## Pt2Cu3Al5 (space group P4/mmm)
PBEsol results
near-Fermi-level density of states (DOS, window half-width ≈ 0.2 eV): 0.277 states/eV per atom

## NaGaCr2O8 (space group C2/m), biaxial ε∥ = +3.6%, (100) plane
HSE06 results
theoretical minimum direct energy gap: 3.723 eV
strain energy per atom: 10.31 meV/atom
direction-averaged in-plane stress σip (positive for tension): 3.323 GPa

## Cr3Ir (space group Pm-3n), at 10 GPa
PBEsol results
near-Fermi-level density of states (DOS, window half-width ≈ 0.2 eV): 1.399 states/eV per atom

## MnNi5Fe2 (space group I4/mmm)
PBEsol+DMFT results
largest lasting magnetic moment of any d shell in the paramagnetic regime: 3.373 Bohr magnetons
maximum equal-time d-shell moment: 3.565 Bohr magnetons

## LiSc4Ru2 (space group R-3m)
PET-OMat-S (machine-learned potential) results
bulk modulus K: 85 GPa

## MgZn3Hg2Te6 (space group C2), +0.8% biaxial strain in the (001) plane
r2SCAN results
electron effective mass m*: 0.09 m_e

## simple cubic Si, under biaxial strain of +2.25% in the (001) plane, other dimensions fixed
AM05 results
remark: doubtful: the k-mesh, or the interpolation on it, may be too coarse
strain energy per atom: 15.62 meV/atom
direction-averaged in-plane stress σip (positive for tension): 6.110 GPa

## WRu4NiAl2 (space group R-3m), biaxial ε∥ = -2.4%, (10-10) plane
r2SCAN results
perpendicular strain ε⊥ along the (10-10) normal: 1.993 %

## ScTaN2O (space group Fmmm)
mBEEF results
remark: doubtful: it includes the strain energy of another functional's geometry
E_form: -1.80 eV atom⁻¹

## Ti2NbAl5 (space group I4/mmm)
PET-OMAD-S (machine-learned potential) results
volume per atom: 15.6 Å³/atom

## hexagonal HgO, under biaxial strain of +1.5% in the (10-10) plane, other dimensions fixed
HSE06+D3 results
mean nearest-neighbour distance: 2.027 angstrom
shortest center-to-vertex distance in the Hg coordination polyhedron: 2.027 angstrom
maximum first-shell bond length around mercury: 2.027 angstrom

## Pt12CuNi2 (space group I4/m)
SevenNet-0 (machine-learned potential) results
shear modulus (VRH average): 44.23 GPa
VRH-averaged elastic modulus E: 124.2 GPa
elastic tensor component C11: 265.8 GPa
elastic tensor component C12: 179.5 GPa
elastic tensor component C13: 200.7 GPa
elastic tensor component C33: 240.1 GPa